Calculations on In5As2Sb3 (C2/m) with MACE-MPA-0 (machine-learned potential) yield a Voigt–Reuss–Hill shear modulus of 18.85 GPa, a Hill-averaged Young's modulus of 50.18 GPa, a Hill-averaged Poisson ratio of 0.331, a polycrystalline longitudinal elastic wave velocity v_l of 3.312 km s⁻¹, an isotropic aggregate V_S of 1.663 km s⁻¹ and a Debye temperature Θ_D from the average sound velocity of 186.2 K. With DFT-LDA, we obtain for a neutral V_As center (site 3 of 6) in GaAl6As6Sb (Cm, No. 8) (42 atoms/cell) a theoretical maximum gap around the Fermi energy of 0.317 eV and a theoretical energy separation between the highest filled and lowest empty states of 0.000 eV. With SevenNet-l3i5 (machine-learned potential), we obtain for an Al_Si center in BaIr4Si4 (I4/m, No. 87) (sublattice concentration 1/12) a substitution energy of 0.27 eV. With r²SCAN, we obtain for Sn substituting for Al in RuNiGaAl (Pmmm) (1 in 8) a DOS within ~0.4 eV of E_F of 0.345 states/eV per atom. With GGA-PBEsol, we obtain for PtNiSi (P4/nmm, No. 129) (remark: without LO-TO splitting) a highest optical phonon frequency at Γ of 455 1/cm. Calculations on a (100) slab of SrCuSeF (P4/nmm, No. 129) (8.0-Å-thick slab) with DFT-LDA yield a conduction band minimum below the vacuum level of 3.00 eV. Calculations on K3Ag3Os3I2Cl16 (P1, No. 1) (intermediate pair) with GGA-PBEsol yield a net μ_spin per cell of 6 μ_B, a maximum site-projected spin moment of 1.129 μ_B and a pair binding energy (negative = bound) of -0.046 eV. With MEAM (force field), we obtain for a (10-10) slab of Pd5Ni (R32, No. 155) (4.0-Å-thick slab) a specific surface energy of 1.59 J/m². Calculations on a (100) slab of Ca2SnS4 (Pbam, No. 55) (14.1-Å-thick slab) with GGA-PBEsol yield a VBM depth below vacuum of 5.40 eV. With PET-OMat-S (machine-learned potential), we obtain for Pt3Ni7 (C2/m) a min. optical phonon freq. at Γ (imag. as negative) of 82.54 1/cm. Calculations on HfAs (R3m, No. 160) with rev-vdW-DF2 yield a DOS within ~0.4 eV of E_F of 0.288 states/eV per atom. Calculations on a (101) slab of MnAu4Ag (P4/mmm, No. 123) (6.3-Å-thick slab) with HSE (remark: not the ground state) yield a work function φ of 4.67 eV.